Computed values

Task: estimate the r2SCAN meta-GGA result for a gallium-for-zinc substitution (Ga(Zn)) in MgZnO2 in #26 (25% Ga doping).
Answer: lattice constant a 3.284 Å, lattice constant b 5.635 Å, lattice constant c 5.200 Å, mean distance from the doped site to its 4 nearest neighbours 1.905 Å and change in volume per atom 1.898 %

Q: What does DFT (PBEsol) give for an iron-for-nickel substitution (Fe(Ni)) in RuNiAl2 in #123 (12.5% Fe doping)?
A: The lattice constant a is 2.960 Å, the lattice constant c is 5.709 Å, the mean distance from the doped site to its 14 nearest neighbours is 2.686 Å and the change in volume per atom is -0.173 %.

In the lab, Ti2Zn (I4/mmm) shows a = 3.036, c = 10.678 Å (C11_b (MoSi2 type)).
Q: What does DFT (PBEsol) give for MoSi2-type Ti2Zn?
A: The lattice constant a is 2.965 Å, the lattice constant c is 10.69 Å, the density is 5.693 g/cm³, the mean distance to the nearest neighbour is 2.731 Å and the shortest distance between two atoms is 2.731 Å.

Q: What does DFT (PBE) give for a tin-for-aluminum substitution (Sn(Al)) (next to 1 Al and 3 Te) in a sheet of Al2TeSe (1-in-18 replacement)?
A: The lattice constant a is 3.953 Å, the height between the outermost atoms is 5.115 Å, the mean distance from the doped site to its 4 nearest neighbours is 2.794 Å and the change in area per atom is 0.007 %.

Q: What does DFT (PBE) give for ZrTa2C3 in #47?
A: The lattice constant a is 3.215 Å, the lattice constant b is 4.548 Å and the lattice constant c is 9.647 Å.

Q: What does DFT (PBEsol) give for a magnesium-for-cadmium substitution (Mg(Cd)) in ZnCdO2 in #115 (1-in-8 replacement)?
A: The lattice constant a is 3.357 Å, the lattice constant c is 4.834 Å, the mean distance from the doped site to its 4 nearest neighbours is 1.983 Å and the change in volume per atom is -1.964 %.

Task: estimate the DFT-LDA result for a sulfur-for-nitrogen substitution (S(N)) in HfZrCN in #156 (1-in-9 replacement).
Answer: lattice constant a 3.191 Å, lattice constant c 5.505 Å, mean distance from the doped site to its 6 nearest neighbours 2.433 Å and change in volume per atom 2.453 %

Q: What does DFT (PBEsol) give for a gallium-for-silicon substitution (Ga(Si)) in γ-Ni2SiO4 (25% Ga doping)?
A: The lattice constant a is 8.061 Å, the mean distance from the doped site to its 4 nearest neighbours is 1.869 Å and the change in volume per atom is 1.496 %.

Task: estimate the DFT (PBE) result for Sc substituting for Ti in Ti in Fm-3m (1 in 27).
Answer: lattice constant a 4.126 Å, mean distance from the doped site to its 12 nearest neighbours 2.969 Å and change in volume per atom 1.242 %

Q: What does DFT (PBE) give for GeSi4 in #166?
A: The lattice constant a is 3.910 Å and the lattice constant c is 47.86 Å.

Task: estimate the DFT (PBE) result for Si substituting for Al in In2GaAl3N6 in P31m (1 in 9).
Answer: lattice constant a 5.679 Å, lattice constant c 5.384 Å, mean distance from the doped site to its 4 nearest neighbours 1.827 Å and change in volume per atom 0.177 %

Task: estimate the DFT (PBEsol) result for a silicon-for-gallium substitution (Si(Ga)) (site 2 of 2) in cadmium thiogallate (CdGa2S4) (25% Si doping).
Answer: lattice constant a 5.706 Å, lattice constant c 9.708 Å, mean distance from the doped site to its 4 nearest neighbours 2.176 Å and change in volume per atom 0.746 %

Task: estimate the DFT (PBE) result for a nitrogen-for-oxygen substitution (N(O)) (next to 6 Mg) in Mg2ZnO3 in #164 (1-in-27 replacement).
Answer: lattice constant a 3.041 Å, lattice constant c 7.376 Å, mean distance from the doped site to its 6 nearest neighbours 2.157 Å and change in volume per atom 0.492 %

In experiments on WO2 (P21/c), the density is 10.8 g/cm³.
Task: estimate the DFT (PBEsol) result for rutile WO2 in P42/mnm.
Answer: lattice constant a 4.965 Å, lattice constant c 2.679 Å, density 10.86 g/cm³, mean distance to the nearest neighbour 1.969 Å and shortest distance between two atoms 1.969 Å

Q: What does DFT (PBEsol) give for a substitutional gold impurity (Au(Ag)) in Ag in #225 (1-in-27 replacement) (remark: doubtful: the cell may not be fully relaxed)?
A: The lattice constant a is 4.053 Å, the mean distance from the doped site to its 12 nearest neighbours is 2.869 Å and the change in volume per atom is 0.128 %.

Q: What does DFT (PBE) give for BaZrO3 in I4/mcm?
A: The lattice constant a is 5.971 Å and the lattice constant c is 8.463 Å.